Calculated properties

[HSE] Li2Mg2O3 in P-3m1: magnetic moment = 0.00 μB per atom
[GGA-PBEsol] SrRu2Sn2 in I4/mmm, wavelength: 633, thickness: 10: b* (yellowness/blueness) = 1, C* value in CIELAB colour space = 1, solar absorptance of a flat surface = 50 %, visible light transmittance of a film 10 nm thick = 29 %, hyperbolic bandwidth = 0.00 eV, polarization contrast in reflectance at 633 nm = 14 points
[HSE] scandium(III) telluride in Immm: calculated E_gap = 0.58 eV
[GGA-PBEsol] Y2Au2Pb in P42/mnm: fully quasi-harmonic average linear thermal expansivity at 300 K using the PBEsol functional = 16.9 ×10⁻⁶ K⁻¹, proportion of the expansion from γ > 0 modes offset by γ < 0 modes at 300 K in PBEsol = 0.0 %, PBEsol thermal expansion mismatch with 21 × 10⁻⁶/K (average linear coefficient at 300 K) = 5.9 ×10⁻⁶ K⁻¹
[HSE06 with spin-orbit coupling] PbGeTeO6 in P312: calculated E_gap = 3.51 eV
[HSE] CaBe2N2 in P-3m1: magnetic moment = 0.00 μB per atom
[r²SCAN] Co2VSi in Fm-3m: magnetic moment = 0.75 μB per atom
[r²SCAN] Ca2ReH6 in Fm-3m: mean atomic volume = 10.9 Å^3/atom